| formula | symmetry | case | functional | remark | result |
|---|---|---|---|---|---|
| H(ads) on CoAl(110) with mixed Al–Co termination and 17.6 Co(ads) per nm² already present | - | periodic surface cell of 0.91 square nanometres | optB88-vdW//rev-vdW-DF2 | the same calculation in rev-vdW-DF2 missed its lab check on clean surfaces | formation energy (against H2(g)) -0.59 eV; change in adsorption energy from the clean surface (positive if weaker) 0.08 eV |
| clean (001) face of HfO<sub>2</sub> in the monoclinic phase | - | surface Hf atom (bonded to 6 O and H; 1.0 Å below the adsorbate-free surface's top heavy atom) beside reacted SiH3(NiPr2) (split into C6H16NSi (on Hf and O) and H (on Hf)), adsorbate coverage of 0.95 per nm² | r2SCAN ΔSCF on r2SCAN+rVV10 geometries | its lab check passed, but had no case like this; the surface is metastable, as it has a lower form; its calibration, in a metal, may not carry over; other products may be lower; less sure for a transition metal in a compound | core-level Hf 4f7/2 binding energy (from the vacuum level of the adsorbate-free surface, calibrated to one measured line) 21.88 eV |
| a-In–Ga–Zn–O with cation ratio In:Ga:Zn = 1:3:6 | - | Ga atom (bonded to 4 O; to 5 O without the defect; 3.05 Å from the defect) at interstitial H (charge +1; as a hydroxyl; nearest metals Zn at 2.4 Å, Zn at 2.4 Å, Zn at 2.5 Å, Ga at 2.6 Å and Zn at 2.6 Å) | HSE06 on r2SCAN geometries | such values missed their lab check; a learned potential made the glass | quadrupole coupling C_Q of ⁷¹Ga 20.0 MHz |
| the reaction Ru(PhEt)(chd)* → Ru(PhEt)* + chd* on Ru(10-11) | - | PhEt: ethylbenzene, chd: 1,3-cyclohexadiene | optB88-vdW//rev-vdW-DF2 | the same calculation in rev-vdW-DF2 missed its lab check; only an estimate, as no saddle converged | energy of the transition state relative to the gas-phase reactant 0.43 eV |
| Ga-Zn-O in the amorphous phase (Ga:Zn at. ratio 1:1) | - | O atom (bonded to 2 Ga and 2 Zn; to 2 Ga and 1 Zn without the defect; 2.37 Å from the defect) at an O vacancy (charge +2; the missing O was bonded to 2 Ga and 1 Zn; nearest metals Zn at 1.6 Å, Ga at 2.2 Å, Ga at 2.6 Å, Zn at 3.2 Å and Ga at 3.3 Å) | HSE06 on r2SCAN geometries | such values missed their lab check; a learned potential made the glass; includes a lasting rearrangement of the glass | quadrupole coupling C_Q of ¹⁷O 3.57 MHz |
| WO3 | P21/c | interstitial Mn | r²SCAN | a lower state may be missing | local moment on the Mn atom (charge +2, in its PAW sphere) 4.54 μB |
| α-GaN | - | Cr<sub>Ga</sub> defect, charge state 0, 3 unpaired spins, defect concentration 1e20 cm⁻³, isotropic average | HSE06 (partly with r2SCAN force constants) + T-matrix and Boltzmann transport | the same calculation in r2SCAN missed its lab check; leaves out scattering by the defect's spin or reorientation; from a small supercell, whose images affect the defect strongly; the force constants are rough | lattice thermal conductivity at 300 K (free paths limited by boundaries to 20 nm) 19.0 W/(m K); lattice thermal conductivity at 300 K (free paths limited by boundaries to 100 nm) 45.6 W/(m K); lattice thermal conductivity at 300 K (free paths limited by boundaries to 1000 nm) 84.3 W/(m K) |
| wurtzite AlN | - | Li<sub>Al</sub>-C<sub>N</sub>, charge 0, spin 1/2, about Cs symmetry, nucleus: Li with 3 N at 1.89 to 2.00 Å, part of the defect, 3.36 Å from the atom with the most spin | DD-PBE0 on HSE06 geometries | this charge is never the stable one | isotropic ⁷Li hyperfine coupling a 0.06 MHz; axial ⁷Li hyperfine coupling b (A∥ = a + 2b) 0.57 MHz; quadrupole coupling eQVzz/h of ⁷Li -0.50 MHz; net spin on the atom (in its Voronoi cell) 0.000 electrons |
| amorphous InGaZnO<sub>4</sub> with 6.9 OH groups/nm² | - | C atom (in C7H11NZr; bonded to H, 2 C and Zr; one of 5 alike) of the adsorbed product of the step O-H* + O-Zr(C5H5)(NMe2)2* → (O)2Zr(C5H5)(NMe2)* + HNMe2 (earlier: ZrCp(NMe2)3 binds at O-H and loses NMe2 as HNMe2), adsorbate coverage of 0.86 per nm² | r2SCAN+rVV10 | one small patch, and a learned potential made the glass; the surface is metastable, as it has a lower form; the product may have lower forms | bond length C-H 1.08 Å; shortest bond length C-C 1.41 Å; longest bond length C-C 1.42 Å; bond length C-Zr 2.57 Å; height above the adsorbate-free surface's top heavy atom 2.7 Å |
| reaction MoOCl<sub>4</sub>* → MoOCl<sub>3</sub>* + Cl* on Si-terminated Mo<sub>3</sub>Si(110) precovered with 7.4 Cl per nm² | - | periodic surface cell of 1.35 square nanometres | harmonic transition-state theory on rev-vdW-DF2 | this method missed its lab check on clean surfaces' barriers; the layer rearranges into a higher form than its reference, and a lower one may exist; any barrier to entering the layer is left out; only an estimate, as no saddle converged; may be too fast, as any rise to the separated fragments isn't counted | log10 of the reaction probability per collision from the gas (300 °C, if the layer doesn't block it) -7.7 |
| (2×2) phase of fcc-site O on Ir(111) at 1/4 ML coverage | - | surface Ir atom (bonded to 9 Ir, and to Cl of the adsorbate; 1.2 Å below the adsorbate-free surface's top heavy atom) beside intact adsorbed GaCl3, adsorbate coverage of 0.98 per nm² | RPBE ΔSCF on r2SCAN+rVV10 geometries | its lab check passed, but had no case like this; at best metastable, as a reacted form is lower | core-level Ir 4f7/2 binding energy (from the Fermi level, calibrated to one measured line) 60.44 eV; core-level Ir 4f7/2 binding-energy shift (relative to the substrate's own line) -0.37 eV |
| single Ti atom adsorbed at an A-type, square-microfaceted step of Re(0001) | - | - | transition-state theory on r2SCAN+rVV10 | this method missed its lab check on barriers; the prefactor is assumed, and may be tenfold off | rate per path of descending the step by exchange (25 °C) 0.014 s⁻¹; rate per path of descending the step by exchange (100 °C) 10 s⁻¹; rate per path of descending the step by exchange (250 °C) 18000 s⁻¹; rate per path of descending the step by exchange (400 °C) 1.1e+06 s⁻¹ |
| hexagonal La<sub>2</sub>O<sub>3</sub> | P-3m1 | Ti<sub>La</sub> defect, charge +2, spin 1/2, about Cs symmetry, nucleus: La with 7 O at 2.31 to 2.69 Å, 2.67 Å from the atom with the most spin | HSE | the isotropic part lacks core polarization | principal ¹³⁹La hyperfine value (smallest in size) -28.9 MHz; principal ¹³⁹La hyperfine value (middle in size) -29.1 MHz; principal ¹³⁹La hyperfine value (largest in size) 52.3 MHz |
| amorphous In-Ga oxide (In:Ga = 2:1) | - | In atom (bonded to 6 O; 2.91 Å from the defect) at interstitial H (charge +1; as a hydroxyl; nearest metals Ga at 2.4 Å, In at 2.6 Å, Ga at 2.9 Å, In at 2.9 Å and In at 3.1 Å) | HSE06 on r2SCAN geometries | such values missed their lab check, which had only other elements; a learned potential made the glass | quadrupole coupling C_Q of ¹¹⁵In 258 MHz |
| β-Si<sub>3</sub>N<sub>4</sub>(0001) with surface densities of 6.0 nm⁻² for NH<sub>2</sub> and 6.0 nm⁻² for NH | - | band of the C-C stretch of CH bonded to two C (mixed with the bend of CH bonded to two C; the highest in wavenumber of 3 such; 2 modes per cell) at the reacting site after the step N-H* + SiPh(OMe)3 → N-SiPh(OMe)2* + MeOH, slab model with a cell area of 1.5 nm² | rev-vdW-DF2 | such values missed their lab check in r2SCAN+rVV10; the product may have lower forms | harmonic wavenumber (intensity-weighted mean) 1579 cm-1 |
| the gas-phase dissociation Nb(SiMe3)Cl4 → Nb(SiMe3)Cl3 + Cl | - | - | ωB97M-V//ωB97X-D3(BJ) | not checked against measurements | bond dissociation energy at 0 K 3.28 eV |
| oxygen vacancy near the a-Y<sub>2</sub>O<sub>3</sub>/a-SiO<sub>2</sub> interface | - | 0.7 Å into the amorphous Y2O3 from interface 1, total charge 0, reaction: the O vacancy + H2 → 2 H on its cations | HSE | one path at one site in one model; the H2 is bound to the site; not checked against measurements | energy of the initial state relative to the neutral site alone and H2 in the gas 0.90 eV; energy of the transition state relative to the neutral site alone and H2 in the gas 0.97 eV; energy of the final state relative to the neutral site alone and H2 in the gas -0.37 eV |
| In-Zn-O in the amorphous phase (In:Zn at. ratio 1:2) | - | O atom (of a hydroxyl; neighbours Zn at 2.05 Å (which has 4 O), Zn at 2.12 Å (4 O), In at 2.25 Å (6 O); H at 0.971 Å; 0.97 Å from the defect) at interstitial H (charge +1; as a hydroxyl; nearest metals Zn at 2.4 Å, Zn at 2.5 Å, In at 2.7 Å, In at 2.7 Å and Zn at 3.0 Å) | r²SCAN | such values missed their lab check; a learned potential made the glass | quadrupole coupling C_Q of ¹⁷O -5.77 MHz; field-gradient asymmetry η 0.23 |
| the gas-phase ligand exchange WH2F4 + SiH4 → WH3F3 + SiH3F | - | - | r2SCAN-D4//ωB97X-D3(BJ) | not checked against measurements; a structure keeps a stray imaginary mode | activation enthalpy at 298 K (from separated reactants, singlet path) 21.1 kJ/mol |
| the aqueous oxidation of the Si-Ge bond of Si(OH)3-GeH3 (a cluster model of SiGe) by H2O2 with F⁻ | - | 3 further explicit waters, etchant at 1 mol/L, its parts already together, an alternative to the lowest path found, multistep oxidation | ωB97M-V/C-PCM//B3LYP-D4 | this method missed its lab check; ωB97M-V's barriers for Ge and SiGe are far above those from measured etch rates | Gibbs energy barrier at 25 °C (largest rise from the reactants or any minimum reached first) 61.8 kJ/mol |
| the reaction CHCHCHC* → C2H2* + CHC* on Si/Ti-terminated C54-TiSi2(131) (axes a < b < c) | - | - | harmonic transition-state theory on r2SCAN+rVV10//rev-vdW-DF2 | the same calculation in rev-vdW-DF2 missed its lab check on barriers | log10 of the forward rate constant in s⁻¹ (200 °C) -6.5; log10 of the forward rate constant in s⁻¹ (300 °C) -3.0; log10 of the forward rate constant in s⁻¹ (400 °C) -0.5; log10 of the backward rate constant in s⁻¹ (300 °C, per site at unit coverages) 0.2 |
| clean (111) surface of rhodium | - | band of the C-C stretch of CH3 bonded to C (2 modes per cell) at the reacting site after the step ZnEt2 → ZnEt* + Et*, slab model with a cell area of 1.0 nm² | GGA-PBEsol | such values missed their lab check in r2SCAN+rVV10; the product may have lower forms | harmonic wavenumber (intensity-weighted mean) 1014 cm-1 |
| α-cristobalite SiO<sub>2</sub> (101) with silanol number α<sub>OH</sub> = 4.9 nm⁻² (single silanols) | - | surface O atom (bonded to H and Si, and to Mo of the adsorbate; donating an H bond to O; 0.3 Å below the adsorbate-free surface's top heavy atom) beside intact adsorbed MoCl5, adsorbate coverage of 0.61 per nm² | HSE06 ΔSCF on r2SCAN+rVV10 geometries | its lab check passed, but had no case like this | core-level O 1s binding energy (from the vacuum level of the adsorbate-free surface, calibrated to one measured line) 539.24 eV; core-level O 1s binding-energy shift (relative to the substrate's own line) 1.29 eV |
| a-In–Ga–Zn–O with cation ratio In:Ga:Zn = 5:1:3 | - | O atom (neighbours Zn at 2.01 Å (which has 4 O), In at 2.09 Å (5 O), Zn at 2.15 Å (5 O), In at 2.15 Å (5 O); 2.88 Å from the defect) at interstitial H (charge -1; as H on metal; nearest metals In at 1.8 Å, In at 1.9 Å, Zn at 2.8 Å, Ga at 2.9 Å and Zn at 3.2 Å) | LAK on r2SCAN geometries | such values missed their lab check; a learned potential made the glass; usually not the lowest form at this charge | quadrupole coupling C_Q of ¹⁷O -2.07 MHz; field-gradient asymmetry η 0.68 |